Calculated properties

- interstitial H solute at the asymmetric 52.2° Σ75 (3 -4 0)/(2 -11 10) boundary in fcc Cu, site ranked 137 of 151 from the most stable by a learned potential, 1.04 solute atoms per nm²: RPBE (remark: not checked against measurements) solute segregation energy with respect to the most stable solute site in bulk Cu (negative for attraction) 0.17 eV